Computed values

With MS-B86bl, we obtain for YLu3Co4 (Cm) (remark: doubtful: it includes the strain energy of another functional's geometry) an excess enthalpy over a mechanical mixture of Cmcm YCo and Cmcm LuCo of 3.394 meV/atom.